DFT results

Compound	System	Functional	Remark	Energy penalty for interstitial occupancy by C relative to its most stable state there [eV]
C diffusion along the coincidence interface of Ru(0001) with Ta-terminated WC-type TaN(0001)	16:13 supercell match, relative rotation 13.9°, with the strain (2.2% and 2.2%) applied to TaN	r2SCAN meta-GGA	this method missed its lab check; an idealized interface	0.00